Calculated properties

compound; symmetry; system; method; remark; result; experiment
ZrNbSnS₆; P3m1; -; HSE06+D3(BJ); -; electronic DOS in a window of about ±0.4 eV centered on the Fermi energy 0.192 states/eV per atom; -
Mg₇Sb; P-6m2; neutral Mg-site vacancy (VMg) (site 1 of 3), 48-atom cell; DFT (r2SCAN); doubtful; electronic DOS in a window of about ±0.4 eV centered on the Fermi energy 0.391 states/eV per atom; -
SbN₂Te₂; P-1; -; r2SCAN+D3(BJ); -; electronic DOS in a window of about ±0.4 eV centered on the Fermi energy 0.359 states/eV per atom; -
NbMn₄In; F-43m; neutral Nb-site vacancy (VNb), 24-atom cell; HISS; -; "electronic DOS in a window of about ±0.4 eV centered on the Fermi energy 0.165 states/eV per atom; spin polarization near EF -18.94 %; total spin moment ms of the cell 61 μB; maximum local spin moment 4.246 μB"; -
TaMoS₄; P-6m2; substitutional I impurity at the S site (IS) (next to 3 Mo), 1 in 16; r2SCAN+rVV10; -; electronic DOS in a window of about ±0.4 eV centered on the Fermi energy 0.377 states/eV per atom; -
MnAl; Pm-3m; -; DFT (r2SCAN); -; "electronic DOS in a window of about ±0.4 eV centered on the Fermi energy 0.511 states/eV per atom; spin polarization near EF -38.28 %; maximum local spin moment 3.373 μB"; MnAl (τ, P4/mmm): ordered moment = 1.94 μB (for Mn)
ZrTi₄Fe₅; P4/mmm; -; DFT-PBEsol; -; electronic DOS in a window of about ±0.4 eV centered on the Fermi energy 0.571 states/eV per atom; -
Mn₄Co₈Pb₃Sb; Pm-3m; -; DFT (r2SCAN); -; "electronic DOS in a window of about ±0.4 eV centered on the Fermi energy 0.555 states/eV per atom; spin polarization near EF -7.33 %; maximum local spin moment 3.686 μB; energy relative to the composition-weighted average of MnCo₂Pb and MnCo₂Sb in their Fm-3m forms -7.538 meV per atom"; -
MgAg₄Al₂; R-3m; substitutional Sn impurity at the Mg site (SnMg), 1 in 4; r2SCAN+SOC; -; electronic DOS in a window of about ±0.4 eV centered on the Fermi energy 0.306 states/eV per atom; -
Mg₃Y₃CuZnAl; P-6; substitutional Sc impurity at the Y site (ScY), 1 in 9; hybrid DFT (HSE06); -; electronic DOS in a window of about ±0.4 eV centered on the Fermi energy 0.562 states/eV per atom; -
CoAu2Ga2; P3m1; -; BEEF-vdW; -; "electronic DOS in a window of about ±0.4 eV centered on the Fermi energy 0.691 states/eV per atom; spin polarization near EF -40.35 %; maximum local spin moment 0.961 μB"; -
Sc3CoAu2; P4/mmm; neutral Sc-on-Co antisite, 24-atom cell; hybrid DFT (HSE06); -; "electronic DOS in a window of about ±0.4 eV centered on the Fermi energy 0.467 states/eV per atom; spin polarization near EF -0.97 %; total spin moment ms of the cell 1.542 μB; maximum local spin moment 1.681 μB"; -
SrCuBi; P4/nmm; -; PBEsol+D3; -; electronic DOS in a window of about ±0.4 eV centered on the Fermi energy 0.179 states/eV per atom; -
In₄GeS₃; Pmmn; -; hybrid DFT (HSE06); -; electronic DOS in a window of about ±0.4 eV centered on the Fermi energy 0.204 states/eV per atom; -
Cu4MnSe4; I-42m; neutral Mn vacancy, 36-atom cell; r2SCAN+rVV10; -; "electronic DOS in a window of about ±0.4 eV centered on the Fermi energy 0.565 states/eV per atom; spin polarization near EF 25.57 %; total spin moment ms of the cell 9.893 μB; maximum local spin moment 3.927 μB"; -
Au₅Sn; C2/m; -; WC; -; electronic DOS in a window of about ±0.4 eV centered on the Fermi energy 0.297 states/eV per atom; -
Pt₄Ni₄Ge₅Si₃; Cm; neutral Ge-site vacancy (VGe) (site 3 of 4), 32-atom cell; mBEEF; -; electronic DOS in a window of about ±0.4 eV centered on the Fermi energy 0.322 states/eV per atom; -
1T-TiS2; P-3m1; -; rVV10; -; electronic DOS in a window of about ±0.4 eV centered on the Fermi energy 0.251 states/eV per atom; -
Mn₂Ir₂Co₂GaSi; P-4m2; substitutional Al impurity at the Ga site (AlGa), 1 in 4; DFT (r2SCAN); -; "electronic DOS in a window of about ±0.4 eV centered on the Fermi energy 0.381 states/eV per atom; spin polarization near EF 57.99 %; total spin moment ms of the cell 36.47 μB; maximum local spin moment 3.501 μB"; -
Sc₅Se₄S; Immm; -; DFT (LDA); -; electronic DOS in a window of about ±0.4 eV centered on the Fermi energy 0.641 states/eV per atom; -
WTi₃Mo₂C₆; C2/m; neutral C-site vacancy (VC) (next to 1 Mo, 3 Ti and 2 W), 36-atom cell; DFT (r2SCAN); -; electronic DOS in a window of about ±0.4 eV centered on the Fermi energy 0.352 states/eV per atom; -
ZrMo₃S₇Cl; P1; far pair; optB88-vdW; -; electronic DOS in a window of about ±0.4 eV centered on the Fermi energy 0.383 states/eV per atom; -
LaNi₆Ge₄; P-6m2; substitutional In impurity at the Ge site (InGe) (9-fold site), 1 in 12; r2SCAN+SOC; -; electronic DOS in a window of about ±0.4 eV centered on the Fermi energy 0.575 states/eV per atom; -
Pt6AuCu5; Immm; neutral Pt-on-Cu antisite (site 2 of 3), 36-atom cell; BEEF-vdW; -; electronic DOS in a window of about ±0.4 eV centered on the Fermi energy 0.965 states/eV per atom; -
Ti4MoC4N; R-3m; S substituting for N, 1 in 4; r2SCAN+D3(BJ)-ATM; -; electronic DOS in a window of about ±0.4 eV centered on the Fermi energy 0.359 states/eV per atom; -
Sc₂Cu₁₀Ga₁₃Si; Cm; -; hybrid DFT (HSE06); -; electronic DOS in a window of about ±0.4 eV centered on the Fermi energy 0.209 states/eV per atom; -
MnPd14Au; P4/mmm; -; hybrid DFT (HSE06); -; "electronic DOS in a window of about ±0.4 eV centered on the Fermi energy 0.567 states/eV per atom; spin polarization near EF -61.86 %; maximum local spin moment 4.473 μB"; -
ScFe4Ga; F-43m; neutral Sc vacancy, 24-atom cell; DFT (r2SCAN); -; "electronic DOS in a window of about ±0.4 eV centered on the Fermi energy 0.733 states/eV per atom; spin polarization near EF -37.81 %; total spin moment ms of the cell 37.3 μB; maximum local spin moment 2.627 μB"; -
HfTi₄N; P-1; -; DFT-PBEsol; -; electronic DOS in a window of about ±0.4 eV centered on the Fermi energy 0.940 states/eV per atom; -
CaY₂ZrAs₄; P2/m; -; SOGGA; -; electronic DOS in a window of about ±0.4 eV centered on the Fermi energy 0.189 states/eV per atom; -
HfNbCS; P-6m2; substitutional Ta impurity at the Nb site (TaNb), 1 in 8; hybrid DFT (HSE06); -; electronic DOS in a window of about ±0.4 eV centered on the Fermi energy 0.276 states/eV per atom; -
ZrV₄W; F-43m; -; HSEsol; -; electronic DOS in a window of about ±0.4 eV centered on the Fermi energy 0.932 states/eV per atom; -